DFT results

## InGaZnO₄ (amorphous), In atom (bonded to 5 O; 3.99 Å from the defect) at an O vacancy (charge 0; the missing O was bonded to 2 In and 1 Zn; nearest metals Zn at 1.7 Å, In at 1.8 Å, In at 2.2 Å, Zn at 2.7 Å and Zn at 3.1 Å)
r2SCAN meta-GGA results
remark: such values missed their lab check, which had only other elements; a learned potential made the glass
¹¹⁵In quadrupole coupling C_Q (eQV_zz/h): 323 MHz
asymmetry parameter η of the electric field gradient tensor: 0.39